Calculated properties

rock-salt scandium antimonide | r2SCAN + spin-orbit coupling (remark: The undoped crystal's own electrons and holes change the coefficient by 10 μV/K or more up to 10²¹ per cm³ at 300 K, up to 10²¹ at 600 K and up to 10²¹ at 900 K, and the second set's often at heavier doping and lower temperature too. Those values, of which some even have their sign reversed, hang on the overlap, and on giving electrons and holes the same relaxation time. r2SCAN can close a real gap. HSE06 gives these bands no gap) | intrinsic carrier density at room temperature 7.6e+20 cm⁻³ | intrinsic carrier density at 600 K 7.8e+20 cm⁻³ | intrinsic carrier density at 900 K 8.2e+20 cm⁻³
niobium tetrafluoride (NbF4) (I4/mmm), at 300 kelvin | r2SCAN+rVV10 | frequency ω at which the normalized cumulative κL reaches 50% 94 cm^-1 | frequency ω at which the normalized cumulative κL reaches 90% 296 cm^-1